Crystal; Space group; Case; Theory; Remark; Result
Al₃Ti; I4/mmm, No. 139; free-standing (101) slab, 0.44 nm thick,, D022 structure, 5 atomic layers, both faces Al-terminated and cut 0.87 Å above the next Al layer; r2SCAN; "not checked against measurements; magnetic here, unlike the bulk, perhaps spuriously"; "excess energy over the bulk crystal (0 K, surplus atoms referred to Al metal) 0.752 eV/atom; excess energy per nominal surface area (0 K, surplus atoms referred to Al metal) 1.68 J/m²"
PtSi; Pnma, No. 62; free-standing [001] NW (diameter 0.76 nm), 18 atoms/cell, cell formula Pt₉Si₉; RPBE on rescaled r2SCAN geometries; "not checked against measurements; partly reconstructed from the ideal cut"; "excess energy over the bulk crystal (0 K) 0.663 eV/atom; excess energy per nominal surface area (0 K) 1.31 J/m²"